First-principles data

Formula  Space group  Case  Theory  Remark  Result
pyrite-type PdSb₂  -  neutral Sb_Pd, 24-atom supercell  PBEsol  -  DOS within ~0.4 eV of EF 0.383 states/eV per atom
SnGeS₂TeSe  -  isolated sheet  rev-vdW-DF2  -  DOS within ~0.4 eV of EF 0.305 states/eV per atom
orthorhombic InSnO₃Br  Pmmm  -  PBE  -  DOS within ~0.4 eV of EF 0.118 states/eV per atom
monoclinic Sn₄S₅Te₂Se  Pm  -  r2SCAN+rVV10  -  DOS within ~0.4 eV of EF 0.151 states/eV per atom
VPt2Si3  Pmc21  neutral Pt-on-V antisite, 24-atom cell  r²SCAN  -  DOS within ~0.4 eV of EF 0.267 states/eV per atom
monoclinic Pt₂Ni₂GeSi₃  Pm  neutral V_Pt (site 2 of 2), 32-atom supercell  PBE  -  DOS within ~0.4 eV of EF 0.284 states/eV per atom
orthorhombic YSe  Immm  -  WC  -  DOS within ~0.4 eV of EF 0.478 states/eV per atom
cubic Pt₃Cd  Pm-3m  neutral Cᵢ, 32-atom supercell  r²SCAN  -  DOS within ~0.4 eV of EF 0.735 states/eV per atom
C15 HfV₂  Fd-3m  W_Hf, doped with 25% tungsten  LDA  -  DOS within ~0.4 eV of EF 1.459 states/eV per atom
tetragonal CSi₃  P-4m2  -  PBE+D3  -  DOS within ~0.4 eV of EF 0.117 states/eV per atom
MoSi2-type Hf2Cu  I4/mmm  under -0.8% of biaxial strain in the (001) plane  vdW-DF-cx  -  DOS within ~0.4 eV of EF 0.578 states/eV per atom
tetragonal HfTaNbC₃  I4mm  Mo_Nb, 1 of 5 replaced  MS2  -  DOS within ~0.4 eV of EF 0.300 states/eV per atom
Nb₃SnS₈  -  isolated sheet  PBE  -  DOS within ~0.4 eV of EF 0.461 states/eV per atom
rhombohedral TiTa₆  R-3  -  vdW-DF-cx  -  DOS within ~0.4 eV of EF 1.389 states/eV per atom
rhombohedral Au₅Sn  R32  Cd_Sn, 1 of 4 replaced  PBEsol  doubtful  DOS within ~0.4 eV of EF 0.317 states/eV per atom
orthorhombic ordered NiGe₀.₅Si₀.₅  Pmm2  -  PBE  -  DOS within ~0.4 eV of EF 0.468 states/eV per atom
trigonal Sn₂Mo₂S₇Se  P3m1  Re_Mo (site 1 of 2), doped with 25% rhenium  LDA  -  DOS within ~0.4 eV of EF 0.266 states/eV per atom
orthorhombic Al₂Cu  Cmcm  Ga_Al (next to 8 Al and 4 Cu), 1 of 24 replaced  r2SCAN+D4  -  DOS within ~0.4 eV of EF 0.318 states/eV per atom
cubic NiPdAl₄O₈  F-43m  -  PBEsol  doubtful  DOS within ~0.4 eV of EF 0.429 states/eV per atom; maximum site-projected spin moment 1.446 Bohr magnetons; energy relative to the composition-weighted average of NiAl₂O₄ and PdAl₂O₄ in their Fd-3m forms 12.57 meV per atom
tetragonal Si₂CGe  P-4m2  neutral Si_Ge, -1% biaxial strain in the (001) plane of the ordered structure, 32-atom supercell  r2SCAN+rVV10  -  DOS within ~0.4 eV of EF 0.153 states/eV per atom
Fe2P-type Pt₂Ge  P-62m  -  LDA  -  DOS within ~0.4 eV of EF 0.228 states/eV per atom
rhombohedral HfZr₂TiN₄  R3m  neutral Bᵢ, 32-atom supercell  PBEsol  -  DOS within ~0.4 eV of EF 0.335 states/eV per atom
monoclinic In₂AlN₂As  Pm  Cd_Al (site 1 of 2), 1 of 4 replaced  r²SCAN  -  DOS within ~0.4 eV of EF 0.077 states/eV per atom
body-centered cubic Mo  -  -  r²SCAN  -  DOS within ~0.4 eV of EF 0.635 states/eV per atom